AgCd2InSe4 in I-42m, N on Se's site; r2SCAN+rVV10 with HSE06 band edges (remark: further charges may be stable); (0/-) charge transition level above the VBM 0.30 eV; (0/-) charge transition level below the CBM 0.90 eV
Zn3PdTi8 in P4/mmm, (100) face, outermost layer a half layer of Ti4Zn2, subsurface Ti4PdZn; r²SCAN; WF 3.3 eV
orthorhombic barium indate, Ba antisite on the In site (BaIn), Wyckoff site 4b, x = 0.25, y = 0.56, z = 0.03; r2SCAN with HSE06 band edges (remark: further charges may be stable); zero-phonon line for electron capture in charge state 0 1.27 eV; reorganization energy for electron capture by the q = 0 defect 0.94 eV; average vibrational quantum for electron capture by a centre of charge 0 44 meV; classical electron capture barrier for charge state 0 0.03 eV
Heusler ZnNi2Ge, (100) face, outermost layer a half layer of ZnGe, subsurface 2 Ni; r²SCAN; surface formation energy 1.7 J m⁻²
Zr2Sb in I4/mmm, (101) surface, ending in half a plane of Zr over Zr and Sb; r²SCAN; vertical relaxation of surface zirconium (negative towards the centre of the slab) -0.17 angstrom
GaSr3P3 in Cmce, (201) face, outermost layer Sr, subsurface P, Sr, P, Ga, Sr, P and Sr, from the bulk band edges; r2SCAN+rVV10; E_vac − E_CBM 2.4 eV
NbAg3S4 in P-43m, S-site P (PS); r2SCAN+rVV10 with HSE06 band edges; number of unpaired electrons per defect of charge 0 1; number of unpaired electrons per defect of charge -1 0.00
HfBaN2 in P4/nmm, electron trapped by its own lattice distortion; r²SCAN (remark: no self-trapped carrier was found); EST 0.00 eV
Al2SiO5 in Pnnm, F on O's site, site 4g at 0.08 0.14 0, in the growth that favours it most; r2SCAN with HSE06 band edges (remark: further charges may be stable); formation energy (EF = Eg/2) 0.08 eV
rhombohedral BiI3 in R-3, Bi vacancy, in equilibrium with the phases into which the crystal would decompose; r2SCAN+rVV10 with HSE06 band edges; formation energy in the +3 charge state with the Fermi level at the valence band maximum 2.66 eV; formation energy in the +1 charge state with the Fermi level at the valence band maximum 2.66 eV; formation energy in the 0 charge state with the Fermi level at the valence band maximum 3.62 eV; formation energy in the -1 charge state with the Fermi level at the valence band maximum 4.59 eV; formation energy in the -2 charge state with the Fermi level at the valence band maximum 6.07 eV; formation energy in the -3 charge state with the Fermi level at the valence band maximum 7.15 eV
Gd0.25Y1.75WO6 in P212121, random alloy; HSE06; computed band gap Eg 5.0 eV
meyerhofferite (CaB3O3(OH)5·H2O), (001) face, outermost layer H, subsurface H and O3H2, from the bulk band edges; r2SCAN+rVV10; E_vac − E_CBM 0.7 eV